Calculated properties

Q: What does TASK on r2SCAN geometries give for ZnO (P63mc) with Sc on 6.25% of the Zn sites (2.6×10²¹ cm⁻³) (periodic array of neutral dopants, at the undoped r2SCAN lattice, no spin-orbit coupling) (remark: not checked against measurements)?
A: The number of free electrons per dopant is 1.

Task: estimate the transition-state theory on ωB97M-V//r2SCAN+rVV10 result for the reaction O-H* + RuO4 → O-RuO3(OH)* on (101)-oriented α-cristobalite SiO2 with single ≡Si–OH groups at a surface concentration of 4.9 nm⁻² (10 Pa gas pressure, 1.63 nm² cell) (remark: r2SCAN+rVV10 missed its lab check on sticking probabilities).
Answer: Arrhenius activation energy of the reaction from the adsorbed state (250 °C) 1.42 eV, log10 of the rate constant of the reaction from the adsorbed state in s⁻¹ (250 °C) -1.8 and log10 of the forward rate per site in s⁻¹, ignoring the reverse reaction (250 °C) -9.8

Q: What does r2SCAN+rVV10 give for the reaction BH3(g) → BH2* + H* (dissociative adsorption) at the two atoms of the upper terrace's last dimer (bare Si and bare Si) on otherwise H-passivated Si(001)-2×1 surface with rebonded SB steps (slab model with a 4.73 nm² lateral cell) (remark: not checked against measurements)?
A: The adsorption energy before reaction (negative if bound) is -2.24 eV and the reaction energy (from the separated reactants to the product) is -2.18 eV.

Task: estimate the DD-PBE0 result for N_O in a-InGaZnO4 (cooling rate 270 K/ps) (E_F at CBM, vs. ½N2 and ½O2, original O-site coordination: 1 Ga (1.89 Å) + 3 Zn (2.04, 2.04, 2.10 Å)) (remark: a learned potential made the glass; not checked against measurements, and a related check on crystals missed; a single hole may be bound too weakly; one site in one model; may include the glass's own relaxation).
Answer: formation energy (charge 0) 4.98 eV

Q: What does RPBE//rev-vdW-DF2 give for the overall reaction TaF5(g) + (13/2) Si2H6(g) = TaSi2(s) + (5/4) SiF4(g) + (39/4) SiH4(g) (remark: this method missed its lab check, putting depositions too far uphill)?
A: The electronic reaction energy is -2.66 eV, the reaction free energy with each gas at 1 bar (200 °C) is -4.04 eV, the reaction free energy with each gas at 1 bar (300 °C) is -4.30 eV and the reaction free energy with each gas at 1 bar (400 °C) is -4.53 eV.

Q: What does r2SCAN give for an O atom (bonded to 2 Ga and 1 Zn; 3.31 Å from the defect) at an O vacancy (charge 0; the missing O was bonded to 2 In and 1 Ga; nearest metals In at 1.6 Å, Ga at 1.9 Å, In at 2.0 Å, Ga at 3.2 Å and Ga at 3.2 Å) in amorphous In-Ga-Zn-O (In:Ga:Zn = 1:3:2) (remark: not checked against measurements; a learned potential made the glass; with the core hole its sign may differ)?
A: The initial-state O 1s binding-energy shift (relative to its element's mean in the defect-free film) is -0.51 eV and the initial-state O 1s binding-energy shift (relative to the same atom without the defect) is 0.06 eV.

Q: What does ωB97M-V/C-PCM//B3LYP-D4 give for the aqueous reaction H2O + Si(OH)(OSiH3)(NHSiH3)2 → SiH3(OH) + Si(OH)2(NHSiH3)2 (undissociated molecules at 1 mol/L in pure water, no explicit solvent) (remark: checked against only a few measurements)?
A: The Gibbs energy of reaction at 25 °C is 7.7 kJ/mol.

Task: estimate the r2SCAN+rVV10 result for a polar tetragonal (P4mm) PbTiO3(001) slab between the (001) faces of two short-circuited vanadium electrodes (16 cation planes thick, ending in TiO2 below and PbO above, bcc V strained to fit the film, abrupt single-domain model, polarized toward the top interface) (remark: not checked against measurements).
Answer: mean out-of-plane polar cation-anion offset in the bulk 0.41 Å

Task: estimate the r2SCAN result for diamond-structure Ge (Fd-3m) in which Sb replaces 1.85% of the atoms (N_Sb = 8.1×10²⁰ cm⁻³) (neutral dopants on a regular lattice, r2SCAN cell of the dopant-free crystal, SOC off, L valley used for the CBM) (remark: not checked against measurements).
Answer: number of free electrons per dopant 1

Q: What does transition-state theory with Eckart tunneling on PW6B95-D3(BJ)//ωB97X-D3(BJ) give for the gas-phase protolysis WH2Cp2 + N2H4 → WH(NH2NH)Cp2 + H2 (remark: the same calculation in ωB97M-V missed its lab check on rates)?
A: The log10 of the rate constant in cm³ molecule⁻¹ s⁻¹ (100 °C, high-pressure limit) is -49.7, the log10 of the rate constant in cm³ molecule⁻¹ s⁻¹ (200 °C, high-pressure limit) is -42.1, the log10 of the rate constant in cm³ molecule⁻¹ s⁻¹ (300 °C, high-pressure limit) is -37.2 and the log10 of the rate constant in cm³ molecule⁻¹ s⁻¹ (400 °C, high-pressure limit) is -33.7.

Q: What does ωB97X-D3(BJ) give for the transition state for the gas-phase ligand-exchange reaction MoO2Cl2 + Al(C2H5)3 → MoO2(C2H5)Cl + Al(C2H5)2Cl (S = 0 pathway)?
A: The Al-Cl distance (forming bond) is 4.30 Å and the Al-Cl Mayer bond order (forming bond) is 0.00.

Q: What does PBE0-D3(BJ)//ωB97X-D3(BJ) give for the gas-phase dissociation NiCp(OH) → NiCp + OH (remark: not checked against measurements)?
A: The bond dissociation energy at 0 K is 4.02 eV.

Q: What does scalar-relativistic CCSD(T) give for the chlorine–scandium neutral-atom pair in isolation (lowest-lying state found, classical elastic scattering, repulsive part of the interaction, vs. relative kinetic energy) (remark: not checked against measurements)?
A: The momentum-transfer cross section (at 100 eV) is 3.41 Å², the momentum-transfer cross section (at 300 eV) is 1.98 Å², the momentum-transfer cross section (at 1000 eV) is 0.911 Å² and the momentum-transfer cross section (at 3000 eV) is 0.399 Å².

Q: What does r2SCAN+rVV10 give for the reaction Si-CH3 + HBr → Si-Br + CH4 of one molecule with one Si-CH3 bond in amorphous SiCN:H dielectric whose H atomic fraction is 39% (represented by Si36N22C28H54) (single site chosen for a low-energy transition state: bond length 1.88 Å, Si under attack with 1 N and 3 C neighbors, departing C with 3 H and 1 Si neighbors and angles to the bond of 106°, 112° and 116°) (remark: this method missed its lab check on reaction energies; the glass is a bond-switching model)?
A: The reaction energy (from the free gas and the empty glass, with the by-product removed to the gas, negative if favourable) is -1.12 eV.

Q: What does LAK on r2SCAN geometries give for SiGe (F-43m) at 6.25% Bi occupancy of the Ge site (1.5×10²¹ Bi atoms per cm³) (ordered alloy, neutral dopants in a periodic supercell, undoped r2SCAN lattice parameters, without SOC) (remark: not checked against measurements)?
A: The shift of the valence band edge on doping (aligned at the host's cores) is -0.047 eV, the spectral weight kept by the valence band edge is 98 %, the share of the valence band edge on Bi is 5.2 %, the shift of the conduction band edge on doping (aligned at the host's cores) is -0.167 eV, the spectral weight kept by the conduction band edge is 84 % and the share of the conduction band edge on Bi is 10 %.

Q: What does HSE06+rVV10 on r2SCAN+rVV10 geometries give for single In atom on freestanding h-BN monolayer with a 21.8° tilt grain boundary of pentagon-heptagon (5-7) pairs containing B-B bonds (where the adatom comes to rest from above, 2D periodic sheet model with 96 atoms) (remark: the cell has a second, opposite boundary)?
A: The highest filled level relative to the vacuum (on the atom's side) is -3.51 eV and the lowest empty level relative to the vacuum (on the atom's side) is -2.22 eV.